{"formula": "Sr2CuO2Se", "sg": "P4/mmm, #123", "xc": "DFT (r2SCAN)", "basal-plane hole effective mass [m₀]": 0.64, "mh* along c [m₀]": 23}
{"formula": "ferric bromide", "sg": "R-3, #148", "xc": "r2SCAN+U+rVV10", "basal-plane hole effective mass [m₀]": 2.5, "mh* along c [m₀]": 28}
{"formula": "CmAsO4", "sg": "I41/a", "xc": "DFT (r2SCAN)", "basal-plane hole effective mass [m₀]": 7.2, "mh* along c [m₀]": 6.7}
{"formula": "MnSO4·H2O", "sg": "C2/c, #15", "xc": "r2SCAN+U", "hole effective mass mh* at 3° from [001] [m₀]": 2.7, "mh* along b [m₀]": 3.0, "effective mass of holes at 3° to the bc-plane normal [m₀]": 16}
{"formula": "MnSO4·4H2O", "sg": "P21/c", "xc": "r2SCAN+U+rVV10", "m* of holes at 16° from the normal to (001) [m₀]": 8.7, "hole eff. mass (16° from a) [m₀]": 12}
{"formula": "La3BiO6", "sg": "R-3, #148", "xc": "DFT (r2SCAN)", "basal-plane hole effective mass [m₀]": 4.2, "mh* along c [m₀]": 2.2}
{"formula": "KCu4MgV3O13", "sg": "P2_1/m, #11", "xc": "DFT (r2SCAN)", "effective hole mass parallel to a [m₀]": 7.2, "mh* along b [m₀]": 45}
{"formula": "CsRb2YBr6", "sg": "P2_1/c, #14", "xc": "r2SCAN+rVV10", "m* of holes at 7° from the normal to (001) [m₀]": 4.6, "hole eff. mass (7° from a) [m₀]": 16, "mh* along b [m₀]": 18}
{"formula": "VPO4·2H2O", "sg": "P2_1/c, #14", "xc": "r2SCAN+U", "m* of holes at 13° from the normal to (001) [m₀]": 3.6, "mh* along b [m₀]": 4.5, "hole eff. mass (13° from a) [m₀]": 7.6}
{"formula": "Nd2Hf2O5S2", "sg": "I4/mmm, #139", "xc": "DFT (r2SCAN)", "basal-plane hole effective mass [m₀]": 0.47}
{"formula": "K2CaCeF8", "sg": "I-4m2, #119", "xc": "DFT (r2SCAN)", "basal-plane hole effective mass [m₀]": 8.2, "mh* along c [m₀]": 2.9}
{"formula": "Li2SrCaBr6", "sg": "R3", "xc": "r2SCAN+rVV10", "basal-plane hole effective mass [m₀]": 6.6, "mh* along c [m₀]": 1.3}
{"formula": "LiAgSe", "sg": "Fddd", "xc": "DFT (r2SCAN)", "effective hole mass parallel to a [m₀]": 0.24, "mh* along b [m₀]": 2.6, "mh* along c [m₀]": 4.4}
{"formula": "YWN3", "sg": "R3c, #161", "xc": "DFT (r2SCAN)", "basal-plane hole effective mass [m₀]": 1.5, "mh* along c [m₀]": 1.5}
{"formula": "MnGeF6", "sg": "P2_1/c, #14", "xc": "r2SCAN+U", "mh* along b [m₀]": 2.4, "effective hole mass parallel to a [m₀]": 4.0}
{"formula": "Gd2O2IBr", "sg": "P4mm", "xc": "r2SCAN+rVV10", "basal-plane hole effective mass [m₀]": 0.58}